GaZrAsO₆ (space group P312) | HSE06 | calculated energy gap 4.93 eV
Pd3Cu2Au4Sn (space group Pmmm) | r²SCAN+rVV10 | formation energy per atom -0.23 eV/atom
NpB₆O₁₂ (space group R3̄) | HSE06 | calculated energy gap 3.65 eV
Pt6Si5 (space group P21/m) | r2SCAN | formation energy per atom -0.71 eV/atom
IrS₂ (space group P3̄m1) | optB86b-vdW | net magnetization 0.00 μB/atom
Hf₂BN (space group Cmcm) | r2SCAN | calculated energy gap 0.00 eV
Ni₆Mo₂Sb₂O₁₇ (space group R32) | r²SCAN+U+rVV10 | bulk elastic modulus 83 GPa
Ni₂Ga₂Ge (011̄2) surface (space group P3m1), spin-unpolarized | r2SCAN | surface energy γ 1.17 J m-2
RuOsSi₂ (space group Fm3̄m), temperature: 1600 | PET-MAD corrected by r²SCAN, by classical dynamics at 300 K | linear thermal expansivity at 300 K by molecular dynamics using an interatomic potential corrected by density functional theory 9.3 10⁻⁶/K
Mo₃NiPt₂ (010) surface (space group Cmmm) | r2SCAN | work function Φ 4.55 eV
KNaSbAsF₁₀ (space group P1) | HSE06 | calculated smallest direct gap 5.14 eV | calculated Eg (with SOC) 4.96 eV
Pd5S (space group I4/m) | r2SCAN | formation energy per atom -0.12 eV/atom
Rb₃VO₄ (space group Pnma) | r2SCAN | V/N 20.5 Å³ per atom
Li₅Ga₄Al₁₁O₁₀N₁₀ (space group Pmc2₁) | a calculation of effective masses (r²SCAN on HSE06's structure, without spin-orbit coupling) | m*_DOS,e 0.37 m_e | density of states effective mass of holes mdh 2.74 m_e | average effective mass of holes 1.42 m_e | closest approach in energy of the next band to the lowest conduction band in the vicinity of the CBM 0.77 eV | electron effective mass in the lightest direction 0.35 m_e | heaviest principal electron mass 0.40 m_e
Mo₅InB₅ (space group Cmmm) | r2SCAN | net magnetization 0.00 μB/atom
Cs₂Cu₂SnSe₄ (space group Ibam) | r²SCAN+rVV10 | calculated smallest direct gap 1.06 eV